[r2SCAN meta-GGA] Ba8O7(O2) [I4/mmm]: atomic volume = 20.7 Å³/atom
[r²SCAN+rVV10] InSb2Se3S3 [#164]: atomic volume = 25.8 Å³/atom
[r²SCAN+D4] Li2WO2(OH)4 [C2/m]: atomic volume = 8.3 Å³/atom
[r2SCAN meta-GGA] TlNb3O8 [#63]: atomic volume = 15.6 Å³/atom
[HSE06 hybrid DFT] Y3BiS6 [#11]: atomic volume = 23.9 Å³/atom
[r2SCAN meta-GGA] LaTh3Ru4 [#11], non-spin-polarized: atomic volume = 22.5 Å³/atom
[r2SCAN meta-GGA] W2Mo2C3O2 [R-3m]: atomic volume = 10.9 Å³/atom
[r2SCAN meta-GGA] SrNb2O4 [#57]: atomic volume = 13.4 Å³/atom